At the r²SCAN+rVV10 level, CaPaS6U (space group P-31c) shows a ΔH_f of -1.78 eV per atom. At the r²SCAN+rVV10 level, Tl3CrSe3 (space group P21/m) shows a ΔH_f of -0.58 eV per atom. According to r2SCAN, Ag5RhY6 (space group Cmmm) has a ΔH_f of -0.41 eV per atom. According to r2SCAN, Cu2MoPd9 (space group P4/mmm) has a ΔH_f of -0.06 eV per atom. According to r2SCAN, FrTlF3 (space group Fm-3m) has a ΔH_f of -2.42 eV per atom. At the r2SCAN level, AgCaS3Y (space group Cmcm) shows a ΔH_f of -1.78 eV per atom. At the r²SCAN+rVV10 level, RbNpH2Cl8 (space group P-1) shows a ΔH_f of -1.54 eV per atom. According to r2SCAN, Y2Hf2O5Se2 (space group I4/mmm) has a ΔH_f of -3.32 eV per atom.